| Compound | Symmetry | System | Method | Remark | Result |
|---|---|---|---|---|---|
| amorphous SiO$_{2}$ with a surface Si-CH$_{3}$ density of 4.1 nm⁻² | - | O atom (in CH2O2; bonded to C, and to Si of the surface) of reacted HCOOH (turned into C2H5O2 (with CH3 from the slab, on Si)), coverage 0.69 per nm² | r²SCAN on r²SCAN+rVV10 geometries | one small patch, and a learned potential made the glass; other products may be lower | O Bader charge (ground state) -1.40 e; Bader atomic charge q(O) in the core-hole final state, hole charge counted -0.78 e; number of electrons gained by the adsorbate on core-hole formation from Bader analysis, which overestimates the charge transfer 0.37 |
| monoclinic ZrO2 | P21/c | vacancy of Zr, charge -4 | r2SCAN | - | O Bader charge averaged over 2 atoms located 2.2 Å from the center of the defect -1.20 e; O Bader charge averaged over 2 atoms located 2.4 Å from the center of the defect -1.25 e; O Bader charge averaged over 3 atoms located 2.5 Å from the center of the defect -1.29 e; Bader charge of one Zr atom 3.2 Å from the defect center 2.62 e; Zr Bader charge averaged over 2 atoms located 3.3 Å from the center of the defect 2.64 e; Zr Bader charge averaged over 3 atoms located 3.4 Å from the center of the defect 2.64 e |
| amorphous Al$_{2}$O$_{3}$ with 7.2 OH groups/nm² | - | surface O atom (bonded to 2 Al, and to N of the adsorbate; 2.4 Å below the adsorbate-free surface's top heavy atom) beside intact adsorbed NH, coverage 0.90 per nm² | r²SCAN on r²SCAN+rVV10 geometries | one small patch, and a learned potential made the glass; the surface is metastable, as it has a lower form; at best metastable, as a reacted form is lower; a bond of the surface opens | O Bader charge (ground state) -1.07 e; Bader atomic charge q(O) in the core-hole final state, hole charge counted -0.62 e |
| amorphous ZrO$_{2}$ capacitor with TiN(001) electrodes and 5.2 excess O atoms per nm² | - | O atom (bonded to 4 Zr at 2.06 to 2.53 Å; 4.1 Å into the amorphous ZrO2 from the electrode's outer plane) in a stack | r2SCAN | one small model of the interface | O Bader charge (ground state) -1.33 e; increase in electron population on the core-hole atom from states within about 1 eV of the Fermi energy 0.00 |